According to r2SCAN, a Ga atom (bonded to 4 O and 1 H; to 4 O without the defect; 2.07 Å from the defect) at interstitial H (charge -1; as H on metal; nearest metals Ga at 1.6 Å, Ga at 2.1 Å, Zn at 3.3 Å, In at 3.3 Å and Ga at 3.3 Å) in non-crystalline InGaZnO₄ (remark: such values missed their lab check; a learned potential made the glass; usually not the lowest form at this charge) has a ⁷¹Ga NMR quadrupolar coupling parameter C_Q of 19.7 MHz and an electric-field-gradient (EFG) asymmetry η of 0.42.

At the LAK on r²SCAN geometries level, an In atom (neighbours O at 2.07, 2.15, 2.18, 2.19 and 2.27 Å; nearest metal In at 3.15 Å; 2.11 Å from the defect) at an O vacancy (charge +1; the missing O was bonded to 2 In and 1 Ga; nearest metals In at 2.0 Å, In at 2.1 Å, Ga at 2.8 Å, Zn at 3.7 Å and Ga at 3.8 Å) in amorphous In-Ga-Zn oxide (In:Ga:Zn = 2:1:1) (remark: a learned potential made the glass; this form is never the stable one in HSE06) shows a s contribution to the local spin moment in the PAW sphere of 0.017 electrons, a p-orbital spin population in the atom's PAW sphere of 0.018 electrons and a local d spin magnetization in the PAW sphere of 0.007 electrons.

According to transition-state theory on optB88-vdW//r²SCAN+rVV10, the reaction N-H* + MoCl5 → N-MoCl4* + HCl on α-cristobalite SiO2(101) with 4.9 NH2 per nm² (1.63 nm² cell, gas at 10 Pa) (remark: r2SCAN+rVV10 missed its lab check on sticking probabilities; the adsorbed by-product has given its proton to another atom; the slab has a lower form; the surface is metastable, as it has a lower form) has a lg(r_net / s⁻¹) per site, competing pathways excluded, T = 150 °C of 4.1, a lg(r_net / s⁻¹) per site, competing pathways excluded, T = 250 °C of 4.1, a lg(r_net / s⁻¹) per site, competing pathways excluded, T = 350 °C of 4.1 and a lg(r_net / s⁻¹) per site, competing pathways excluded, T = 450 °C of 4.1.

At the DD-PBE0 level, fluorine substituting for oxygen in amorphous indium gallium zinc oxide (In:Ga:Zn = 1:3:2) (at an O site originally bonded to Ga at 1.84 Å, Zn at 1.88 Å, In at 2.22 Å) (remark: a learned potential made the glass; not checked against measurements; one site in one model) shows a reaction energy ΔE for V_O (charge 0) + ½F₂ → filled site (charge +1) with EF at the conduction band minimum (negative if favourable) of -3.74 eV and a reaction energy ΔE for V_O (charge +2) + ½F₂ → filled site (charge +1) with EF at the conduction band minimum (negative if favourable) of -5.48 eV.

According to ωB97X-D3(BJ), an intermediate of the gas-phase ligand exchange Pt(CH3)2(cod) + Si2H6 → PtH(CH3)(cod) + CH3SiH2SiH3 (singlet, whose only reacting bonds are the old Pt-C and the new Pt-H; cod: 1,5-cyclooctadiene) has an entropy relative to the separated reactants at 298 K and 1 bar of -173.1 J/(mol K), a length of the additional Pt-Si bond between the two reactants of 2.30 Å, a Mayer bond order of the extra platinum–silicon bond connecting the two reactant fragments of 0.88 and a net Hirshfeld charge on the first reactant moiety of 0.20 e.

At the r2SCAN level, a Ga atom (bonded to 5 O at 1.83 to 2.15 Å) in amorphous 1:1:4 indium-gallium-zinc oxide (defect-free, quenched sample 3) (remark: such values missed their lab check; a learned potential made the glass) shows a ⁷¹Ga NMR quadrupolar coupling parameter C_Q of 25.6 MHz and an electric-field-gradient (EFG) asymmetry η of 0.71.

According to ωB97M(2) with measured sublimation enthalpies and rev-vdW-DF2's formation energy of the solid, the reaction 2 Ni(dmap)2(g) + SiH3CH3(g) → Ni2Si(s) + 4 CH3N(CH3)CH2C(CH3)O(g) + 3 H2(g) + CH4(g) (dmap: 1-dimethylamino-2-propoxide) (remark: the same calculation in ωB97M-V missed its lab check) has a 298 K reaction enthalpy of 1.27 eV.

According to ωB97X-D3(BJ), the gas-phase oxidative addition IrCp(CO) + CH3OH → IrH(CH3O)Cp(CO) has a r(O···H) in the product (cleaved bond) of 2.46 Å, a Mayer bond order of the broken O-H bond in the product of 0.00, a r(Ir–O) for the bond formed in the product of 2.01 Å, an Ir–O Mayer bond order in the product (new bond) of 0.69, a r(Ir–H) for the bond formed in the product of 1.58 Å and an Ir–H Mayer bond order in the product (new bond) of 0.88.

According to ωB97X-D3(BJ), gaseous In(vinyl)2⁺ (singlet, cation of: divinylindium) has a net Hirshfeld charge on the In atom of 0.93 e and a Hirshfeld charge on each vinyl ligand of 0.03 e.

According to r2SCAN, cubic aluminum (Fm3̄m, #225) (under a constant hydrostatic pressure of 4 GPa, in tension along [111], other stresses relaxed, stress and strain counted from the hydrostatic state) (remark: past the first instability in r2SCAN) has a minimum eigenvalue of the acoustic tensor at 17.5% tensile strain of 4.8 GPa and a minimum eigenvalue of the acoustic tensor at 20% tensile strain of 0.0 GPa.

According to r²SCAN+rVV10 + harmonic transition-state theory, an O vacancy near the interface of an amorphous HfO₂ layer on a MoS₂ monolayer (1.1 Å into the amorphous HfO2 from interface 1, total charge +1, reaction: H in the O vacancy → the vacancy + H on a nearby anion) (remark: one path at one site in one model; may include a change elsewhere in the stack; only H's modes are counted, with one too many at the saddle; no tunnelling; not checked against measurements) has a deuterium kinetic isotope effect (kH/kD) on the forward rate constant at 125 °C of 1.2 and a deuterium kinetic isotope effect (kH/kD) on the forward rate constant at 400 °C of 1.1.

At the ωB97M-V/SMD//B3LYP-D4 level, the first transition state in the aqueous cleavage of the Si-C bond of Si(CH3)2(OH)-CH3 (a cluster model of a low-k organosilicate) by water (3 further explicit waters, in pure water, dissociative path; at this point: Si-C breaks and 3 H transfers) shows a Si-C Wiberg bond order (bond to the leaving group) of 0.45, a charge of the central Si in Knizia's intrinsic atomic orbital scheme of 1.60 e and a partial charge on the leaving carbon from intrinsic atomic orbital analysis of -0.90 e.

According to PBEsol, the Al adatom on Al-terminated D022 Al3Hf(001) (top atoms shifted to the lowest form found in the cut's own cell) (remark: the same calculation in r2SCAN missed its lab check on pure metals' adatoms) has an activation energy for migration of 0.86 eV, an activation energy for diffusion (formation + migration), stoichiometric crystal at 300 °C of 1.21 eV and a migration barrier counted from the lowest metastable state on its path of 0.63 eV.

According to r²SCAN+rVV10//rev-vdW-DF2, the splitting of adsorbed CHNH₂ into adsorbed CNH₂ and one hydrogen adatom on the silicon-terminated (210) face of HfSi (axis lengths b < c < a) (remark: not checked against measurements) has a ΔEr (each adsorbed species calculated separately) of 0.48 eV.

At the ωB97M-V//ωB97X-D3(BJ) level, F⁺ fragment ion production via e⁻ + SbF₂Cl → SbFCl + F⁺ + 2e⁻ in the gas phase (remark: not checked against measurements) shows a thermochemical reaction threshold ΔE(0 K) of 22.19 eV.

At the detailed balance with unit sticking on rev-vdW-DF2 level, CH₃CH(CH₃)CH₃* on Al-terminated Al₃Ti(110) (remark: this method missed its lab check on binding energies) shows a base-10 logarithm of the desorption rate constant in s⁻¹ at 200 °C of 12.0, a base-10 logarithm of the desorption rate constant in s⁻¹ at 300 °C of 12.5 and a base-10 logarithm of the desorption rate constant in s⁻¹ at 400 °C of 12.7.

According to LDA, a 5-layer stack of InSe in AbbA BccB AbbA BccB AbbA stacking (sites lettered from the bottom, anions in capitals) (remark: not checked against measurements; the LDA lacks long-range dispersion) has an interlayer binding energy per interface of 10.19 meV Å⁻².

At the r²SCAN+rVV10 level, the etch step HBr(g) → Br (on 1 Pt) + H (on 1 O) (HBr splitting its H-Br bond, starting over Pt and O) on Pt(111), with a quarter layer of O in fcc hollows (2×2) (1.07 nm² cell) (remark: not checked against measurements; no saddle was found) shows a forward activation energy, relative to the initial state (IS) of 0.00 eV.

According to HSE06, a selenium-on-nitrogen substitution in w-aluminum nitride (in its lowest form at each charge) (remark: not checked against measurements) has a lowest eigenvalue of the elastic dipole tensor in charge state 0 (positive for lattice expansion) of 22.2 eV, a middle principal value of the elastic dipole tensor Pij at q = 0 (positive = expands the crystal) of 23.6 eV and an elastic dipole tensor, max. principal value (q = 0, > 0 for expansion) of 25.2 eV.

According to PBEsol, Y,Nb-codoped polar orthorhombic HfO₂ (Pca2₁) with 6.25% Y and 6.25% Nb on the cation sites ((001) film at -2% biaxial strain, one quasi-random Hf28Y2Nb2O64 cell, single domain, axis 1 the long one and 3 along the polarization as counted from fluorite) (remark: not checked against measurements) has a d33,f along the film normal of -1.86 pm/V.

At the r²SCAN with HSE06 band edges level, interstitial iron in monoclinic gallium(III) oxide (remark: a lower state may be missing; less sure for a partly filled d or f shell; an unsure finite-size correction; the host's gap may be too narrow) shows a (+3/+2) CTL above the VBM of 2.24 eV and a (+3/+2) CTL below the CBM of 1.95 eV.

At the PBE0-D3(BJ)/SMD//B3LYP-D4 level, HCl-induced splitting of GaF₂(H₂O)-OGa(OH)₂(H₂O) (Ga₂O₃ model cluster) at its Ga–O bond under aqueous conditions (3 further explicit waters, etchant at 1 mol/L, its parts already together, a path on which the metal first binds the new group) (remark: this method missed its lab check; the change with temperature is unreliable; the metal has fewer neighbors than in many solids, so may react far more easily than its film; the metal may hold too few waters; ωB97M-V's barriers on metals are below measured ones; forms with a further bridge, which can be much lower, were left out) shows a base-10 logarithm of the per-bond Eyring rate in s⁻¹ at 80 °C and a pre-associated etchant concentration of 1 mol L⁻¹ of 6.6.

At the HSE06-D3(BJ)//r²SCAN+rVV10 level, the etch step Cl2(g) → Cl (on 1 Al) + Cl (on 1 O) (Cl2 breaking its Cl-Cl bond) on bare (0001) face of alpha-phase Al₂O₃ (1.37 nm² cell) (remark: not checked against measurements) shows an Ea from the adsorbed state of 0.40 eV, a transition-state energy relative to the separated reactants of -0.16 eV and an Ea,rev of 0.81 eV.

According to r²SCAN+rVV10, a wurtzite Al₀.₆₇Sc₀.₃₃N(0001) capacitor with short-circuited Al(111) electrodes (8 cation planes thick, ordered alloy with zigzag chains of the rarer cation, fcc Al strained to fit the film, abrupt single-domain model, with 1/3 N added for each outermost cation at its top interface, polarized toward the top interface) (remark: the same calculation in HSE06 missed its lab check; an electrode reconstructed) has an electron barrier height for polarization directed away from the interface of 0.86 eV, an electron SBH at the interface on the head side of the polarization vector of 0.86 eV, a hole barrier height for polarization directed away from the interface of 2.45 eV and an EF − EV at the interface that the polarisation points towards of 2.45 eV.

According to RPBE//rev-vdW-DF2, the decomposition of surface-bound SiHBr to surface-bound SiH and bromine adatom on W(110) (remark: not checked against measurements) has a ΔEr (each adsorbed species calculated separately) of -0.75 eV.

At the LAK on r²SCAN geometries level, an In atom (neighbours O at 2.06, 2.07, 2.13, 2.18 and 2.21 Å; nearest metal Ga at 3.08 Å; 4.65 Å from the defect) at an O vacancy (charge +1; the missing O was bonded to 1 In and 3 Ga; nearest metals Ga at 1.8 Å, Ga at 2.1 Å, Ga at 2.5 Å, In at 2.5 Å and Ga at 3.2 Å) in amorphous 1:4:1 indium-gallium-zinc oxide (remark: a learned potential made the glass; this form is never the stable one in HSE06) shows a s contribution to the local spin moment in the PAW sphere of 0.003 electrons, a p-orbital spin population in the atom's PAW sphere of 0.000 electrons and a local d spin magnetization in the PAW sphere of 0.001 electrons.

At the a collision-limit estimate on r²SCAN-D4//PBE0-D3(BJ) level, the gas-phase reaction BMe2(NEtMe) → BMe(NEtMe) + Me (remark: not checked against measurements) shows a log10 of an upper bound on the high-pressure rate constant in s⁻¹ at 200 °C of -24.2, a log10 of an upper bound on the high-pressure rate constant in s⁻¹ at 300 °C of -16.7 and a log10 of an upper bound on the high-pressure rate constant in s⁻¹ at 400 °C of -11.4.

According to PBEsol, a palladium-on-aluminum substitution in L12 scandium trialuminide (remark: not checked against measurements) has a relaxation volume of -1.6 Å³, a (dE_f/dε_∥)_min over orientations, (001) biaxial strain, tension positive of -11 meV/%, a largest (most positive or least negative) strain derivative of the formation energy among defect orientations, (001) biaxial tension of 28 meV/%, a strain derivative of the defect formation energy for uniaxial stress along [100] (tensile strain positive), minimum over defect orientations of -5 meV/% and a highest slope of formation energy vs. tensile strain among defect orientations, uniaxial stress along [100] of 27 meV/%.

According to HSE06 ΔSCF, a Si atom (bonded to 1 O at 1.68 Å and 3 Si at 2.37 to 2.46 Å; 1.4 Å from the defect's centre; 0.5 Å into the Si from the interface) at an O vacancy (charge 0; 0.2 Å into the amorphous Al2O3 from the interface) in a stack of Al₂O₃-on-silicon system with (001) substrate orientation (remark: atoms' shifts narrowly missed their lab check; one small model of the interface; includes a wider rearrangement of the stack; the frozen core made Si's shifts 12% too large in test molecules) has a ΔEB(Si 2p) relative to the same atom in the defect-free system of -1.38 eV.

According to r²SCAN-D4//ωB97X-D3(BJ), gaseous WOS2 (name: oxodisulfidotungsten) (remark: not checked against measurements) has a VIE of 9.23 eV, an ionization energy (adiabatic, cation rearranged) of 9.33 eV, an E(neutral) − E(anion) with both at the neutral equilibrium geometry of 3.34 eV, an AEA of 3.62 eV and a VDE (anion) of 4.31 eV.

According to HISS, a stack of SiO2 on the polar faces of 4H-SiC (model 4) (interface 2, the C face, (000-1), of 4H-SiC against SiO2) (remark: one small model of the interface; the same calculation in HSE06 missed its lab check) has a valence band offset (VBM of 4H-SiC less that of amorphous SiO2) of 2.85 eV and a conduction band offset (CBM of amorphous SiO2 less that of 4H-SiC) of 2.01 eV.

At the PBEsol level, Mo self-diffusion along the coincidence interface of Mo(110) with Ti(0001) (matched at 15:14 surface cells, rotated by 0.4°, Ti strained by 1.4% and -0.6%) (remark: the same calculation in r2SCAN missed its lab check; an idealized interface; may depend on the cell's width; metastable, as the host can rebuild around the defect; the interface's composition is only metastable; not relaxed in its magnetic state) shows a Mo self-interstitial migration energy along [1̄11] of 6.75 eV and a Mo self-interstitial migration energy along [11̄2] of 6.46 eV.